Simulation summary

- Cu₃ScSe₃ (copper scandium selenide) in R-3, No. 148: r²SCAN+rVV10 volume 18.2 Å³/atom
- Pd₃S₂ (palladium sulfide) in R32, No. 155: r²SCAN+rVV10 shear modulus 34 GPa, Young's modulus 94 GPa
- LaBiO₄ (lanthanum bismuth oxide) in C2/c, No. 15, sulfur interstitial: the study of a defect (r²SCAN, against HSE06's band edges) defect's formation energy in mid-gap, under the growth that favours it 4.75 eV, interstitial's formation energy in mid-gap, from its element -2.60 eV
- RbAlO₂ (rubidium aluminum oxide) in Fd-3m, No. 227, (1 1 1) surface plane: r²SCAN ionization energy 3.16 eV
- Pt₆As (platinum arsenide) in P4/mmm, No. 123: r²SCAN energy of formation -0.09 eV/atom
- Sn₂Te₂Se in R-3m, No. 166: r²SCAN+rVV10 elongation of the equilibrium shape 1, flatness of the equilibrium shape 2.33, share of the equilibrium shape on its main form of face 45 %, mean surface energy of the equilibrium shape 0.31 J/m², formation energy of a 5 nm particle -0.213 eV per atom, sphericity of the equilibrium shape 0.83
- ZrSi2-type HfSi₂ (0 1 0): PBEsol work function 4.28 eV; vs lab value: HfSi2 (Cmcm): work function 4.51 eV (298 K)
- Ti₂VC₃ (titanium vanadium carbide) in P-3m1, No. 164: RPA on RPBE's orbitals, for r²SCAN's lowest face surface energy by the RPA 1.83 J/m²
- Ti₃Nb₂Mo intermetallic in P2₁/m, No. 11: r²SCAN density 6.93 g/cm³, energy above competing phases 22 meV/atom, cohesive energy 5.43 eV/atom, states at Fermi level 1.07 per eV per atom
- Dy₂O₂(CN₂) in P-3m1, No. 164: r²SCAN+rVV10 bulk modulus 139 GPa
- TaIr2Zn in I4/mmm: r²SCAN energy of formation -0.64 eV/atom
- Fe10GaAl5 in I422: r²SCAN elongation of the equilibrium shape 1, flatness of the equilibrium shape 1.028, mean surface energy of the equilibrium shape 1.80 J/m², formation energy of a 5 nm particle 0.091 eV per atom, sphericity of the equilibrium shape 0.97